DFT results

With hybrid DFT (HSE06), we obtain for tetragonal BaAuZn2Pb in I4mm (remark: without LO-TO splitting) a highest zone-center phonon frequency of 150 cm-1.
Calculations on Sr4GeSeBr2 in P2/m with PET-OMAD-S (machine-learned potential) (remark: without LO-TO splitting) yield a highest zone-center phonon frequency of 173 cm-1.
Calculations on cubic EuPd5 in F-43m with DFT (r2SCAN) (remark: without LO-TO splitting) yield a highest zone-center phonon frequency of 285 cm-1.
With SevenNet-0 (machine-learned potential), we obtain for tetragonal Pb2AlBiO6 in I4/m (remark: without LO-TO splitting) a highest zone-center phonon frequency of 668 cm-1.
With DFT (PBEsol), we obtain for tetragonal Li3TaSe4 in I-42m (remark: without LO-TO splitting) a highest zone-center phonon frequency of 310 cm-1.
Calculations on monoclinic Ti3VO8 in Pm with PET-OMat-S (machine-learned potential) (remark: without LO-TO splitting) yield a highest zone-center phonon frequency of 1002 cm-1.
With PET-OMAD-S (machine-learned potential), we obtain for tetragonal Pt3AgGa2 in P4/mmm (remark: without LO-TO splitting) a highest zone-center phonon frequency of 218 cm-1.
Calculations on triclinic C12H16NiO2S8 in P-1 (at a pressure of 2 GPa) with rVV10 (remark: without LO-TO splitting) yield a highest zone-center phonon frequency of 3055 cm-1.
Calculations on trigonal KSc2I6 in P-31m with PET-OMat-S (machine-learned potential) (remark: without LO-TO splitting) yield a highest zone-center phonon frequency of 220 cm-1.
Calculations on hexagonal V4NiGaC2 in P-6m2 with SevenNet-0 (machine-learned potential) (remark: without LO-TO splitting) yield a highest zone-center phonon frequency of 526 cm-1.
With Stillinger-Weber (force field), we obtain for trigonal Hg4Zn4Se7Te in P3m1 (remark: without LO-TO splitting) a highest zone-center phonon frequency of 321 cm-1.
With PET-OMat-S (machine-learned potential), we obtain for orthorhombic MoCo3NiSi7 in Pmm2 (remark: without LO-TO splitting) a highest zone-center phonon frequency of 389 cm-1.
Calculations on monoclinic BaAgBr6 in C2/m with PET-MAD-S 1.6 (machine-learned potential) (remark: without LO-TO splitting) yield a highest zone-center phonon frequency of 222 cm-1.
With PET-OMat-S (machine-learned potential), we obtain for FeAuPdMn in I-4m2 (remark: without LO-TO splitting) a highest zone-center phonon frequency of 210 cm-1.
Calculations on orthorhombic W3CrB4 in Imm2 with MACE-MPA-0 (machine-learned potential) (remark: without LO-TO splitting) yield a highest zone-center phonon frequency of 630 cm-1.
Calculations on trigonal Mg2Hg2SSe3 in P3m1 with DFT (PBEsol) (remark: without LO-TO splitting) yield a highest zone-center phonon frequency of 344 cm-1.